Formula & Space group & lab value & Functional & Result \\
\hline
TaN & P63/mmc & - & derived from r²SCAN and from harmonic phonons (PBEsol) & harmonic heat capacity per volume at 298 K by PBEsol 2.93 MJ/(m³·K) \\
Rb4Zr3Se14 & C2/c & - & HSE06 hybrid DFT & calculated least direct gap 2.20 eV \\
2H-MoS2 & P63/mmc & formation enthalpy -276.1 kJ/mol (single crystal, 298 K) & r²SCAN+rVV10 & formation energy -0.99 eV per atom \\
Li2BaPt2 & I4/mmm & - & r2SCAN meta-GGA & density 8.65 g/cm³; energy above competing phases 66 meV/atom; cohesive energy 3.94 eV/atom; states at Fermi level 0.13 per eV per atom \\